First-principles data

Cl12Fe12HgO13 (P21/m, monoclinic) / r2SCAN+U+rVV10 / calculated band-gap energy: 2.25 eV